Calculated properties

MgTaAu2 (I4/mmm), at the lattice parameters of MgTaIr2
functional: OFR2
DOS within ~0.2 eV of EF: 0.507 states/eV per atom
⟨vF⟩: 5.288 10⁵ m/s

Ta2MoLi (P4/mmm)
functional: optB88-vdW
DOS within ~0.2 eV of EF: 0.783 states/eV per atom
⟨vF⟩: 3.812 10⁵ m/s

Hf2TaSi6 (C222)
functional: AM05
DOS within ~0.2 eV of EF: 0.263 states/eV per atom

TaV2W3C3 (P3m1)
functional: DFT-HSE06
DOS within ~0.2 eV of EF: 0.315 states/eV per atom

AuF2 (Cmce), uniaxial [001] strain of +2%
functional: HSE06+D3(BJ)
DOS within ~0.2 eV of EF: 0.269 states/eV per atom
E(ε) − E(0): 0.362 meV/atom
tension-positive uniaxial stress: 0.397 GPa

Ta2C (R-3m)
functional: DFT-HSE06
DOS within ~0.2 eV of EF: 0.460 states/eV per atom
⟨vF⟩: 4.296 10⁵ m/s

RuRh2Ag (P4/mmm)
functional: rev-vdW-DF2
DOS within ~0.2 eV of EF: 0.921 states/eV per atom
⟨vF⟩: 4.550 10⁵ m/s

V2Ru (P-3m1)
functional: DFT (LDA)
DOS within ~0.2 eV of EF: 0.585 states/eV per atom

LaAu5 (P4/mmm)
functional: r²SCAN-L
DOS within ~0.2 eV of EF: 0.350 states/eV per atom

NiAs-type ScTe (P63/mmc)
functional: r²SCAN+SOC
DOS within ~0.2 eV of EF: 0.774 states/eV per atom

W2Ru3Al3 (Amm2)
functional: DFT-r2SCAN
DOS within ~0.2 eV of EF: 0.380 states/eV per atom

BaPdGa (P-6m2)
functional: vdW-DF3-opt1
DOS within ~0.2 eV of EF: 0.809 states/eV per atom
⟨vF⟩: 4.370 10⁵ m/s